| formula | space group | system | functional | result |
|---|---|---|---|---|
| niobium monocarbide (NbC) | Fm$\bar{3}$m | interstitial Cr diffusion | r2SCAN | Bader charge of Cr (at the transition state) 0.73 e; magnetic moment of Cr (at the transition state) 0 μB; relaxation volume (at the transition state) 17.5 Å³; shortest Cr-C distance (at the transition state) 1.85 Å; shortest Cr-Nb distance (at the transition state) 2.02 Å |
| rhenium (Re) | P6$_{3}$/mmc | Cr diffusing by the vacancy mechanism, on Re's site, paired with a vacancy of Re | r2SCAN | Bader charge of Cr (in the lowest state) 0.75 e; magnetic moment of Cr (in the lowest state) 2.18 μB; relaxation volume (in the lowest state) -6.2 Å³; shortest Cr-Re distance (in the lowest state) 2.67 Å |